r²SCAN gives orthorhombic Al<sub>3</sub>CuNi [Cmcm] (spin-orbit: if heavy) a resistivity at 300 K of a square wire 8 nm wide in r2SCAN, with any correction for spin-orbit coupling of 17.9 μΩ cm.

r²SCAN predicts that tetragonal Ga<sub>2</sub>Ca<sub>2</sub>NaN<sub>2</sub>F [I4/mmm] (spin-orbit: if heavy) has a resistivity at 300 K of a square wire 8 nm wide in r2SCAN, with any correction for spin-orbit coupling of 21.7 μΩ cm.

r²SCAN gives hexagonal Pd<sub>3</sub>Li<sub>2</sub> [P6<sub>3</sub>/mmc] (spin-orbit: if heavy) a resistivity at 300 K of a square wire 8 nm wide in r2SCAN, with any correction for spin-orbit coupling of 7.8 μΩ cm.

r²SCAN gives orthorhombic InRu<sub>2</sub>P [Pmmn] (spin-orbit: if heavy) a resistivity at 300 K of a square wire 8 nm wide in r2SCAN, with any correction for spin-orbit coupling of 26.3 μΩ cm.

r²SCAN predicts that C54 TiGe2 [Fddd] has a resistivity at 300 K of a square wire 8 nm wide in r2SCAN, with any correction for spin-orbit coupling of 28.3 μΩ cm, a Drude lifetime of the electrons at 300 K in r2SCAN, with any correction for spin-orbit coupling of 13.8 fs, a phonon-limited resistivity at 77 K by Ziman's formula in r2SCAN, with any correction for spin-orbit coupling of 1.75 μΩ cm, a plasma energy in r2SCAN, with any correction for spin-orbit coupling of 5.02 eV, a rise of the phonon-limited resistivity with temperature at 300 K in r2SCAN, with any correction for spin-orbit coupling of 0.378 % per K and a ratio of the highest to the lowest resistivity by direction in r2SCAN, with any correction for spin-orbit coupling of 1.20.

r²SCAN gives zirconium carbosulfide MAX phase [P6<sub>3</sub>/mmc] (spin-orbit: if heavy) a resistivity at 300 K of a square wire 8 nm wide in r2SCAN, with any correction for spin-orbit coupling of 37.2 μΩ cm.

r²SCAN predicts that tetragonal Ga<sub>3</sub>ZnAs<sub>4</sub> [I-42m] (spin-orbit: if heavy) has a resistivity at 300 K of a square wire 8 nm wide in r2SCAN, with any correction for spin-orbit coupling of 56.4 μΩ cm.

r²SCAN predicts that rhombohedral Ga<sub>2</sub>La<sub>2</sub>As [R-3m] (spin-orbit: if heavy) has a resistivity at 300 K of a square wire 8 nm wide in r2SCAN, with any correction for spin-orbit coupling of 83.2 μΩ cm.